Pr<sub>2</sub>CdSi<sub>2</sub>(301) slab in P4/mbm / DFT-r2SCAN / surface energy 1.17 J/m2
ZnZr<sub>4</sub>N<sub>3</sub>(10-12) slab in P6<sub>3</sub>/mmc / DFT-r2SCAN / surface energy 1.97 J/m2
AgMo<sub>6</sub>Se<sub>8</sub> Chevrel phase(21-31) slab / DFT-r2SCAN (remark: perhaps lowered by a distortion) / surface energy 0.42 J/m2
Cu<sub>7</sub>Ge(100) slab in Fm-3m / DFT-r2SCAN / surface energy 1.51 J/m2
LiTaO<sub>3</sub>(010) slab in Pnma / DFT-r2SCAN / surface energy 0.70 J/m2
Ba<sub>4</sub>CaPdSi<sub>8</sub>B<sub>4</sub>O<sub>28</sub>(010) slab in Fmm2 / DFT-r2SCAN (remark: perhaps lowered by a distortion) / surface energy 1.17 J/m2
monoclinic Sr<sub>2</sub>ZnWO<sub>6</sub>(010) slab / DFT-r2SCAN / surface energy 1.01 J/m2
PtTi<sub>3</sub>N<sub>2</sub>(20-21) slab in P6<sub>3</sub>/mmc / DFT-r2SCAN / surface energy 1.90 J/m2
Ca16MnSi7O32 in P1, (010) surface / DFT-r2SCAN / surface energy 0.94 J/m2
CaTl2P2 in P63/mmc, (10-10) surface / DFT-r2SCAN / surface energy 0.60 J/m2
Cu<sub>2</sub>HgSiTe<sub>3</sub>S(110) slab in Cm / r2SCAN+rVV10 / surface energy 0.48 J/m2
MoCr7 in R-3m, (01-15) surface / DFT-r2SCAN / surface energy 2.97 J/m2
tetragonal Cu₂MgSiTe₄ in I4̄2m, (101) surface / DFT-r2SCAN / surface energy 0.41 J/m2
YZr2Ga in P4/mmm, (100) surface / r2SCAN+rVV10 / surface energy 1.64 J/m2
Ba<sub>2</sub>InGaO<sub>5</sub>(121) slab in Imma / DFT-r2SCAN / surface energy 1.11 J/m2
MnPtBe<sub>2</sub>(210) slab in Fm-3m / DFT-r2SCAN / surface energy 2.12 J/m2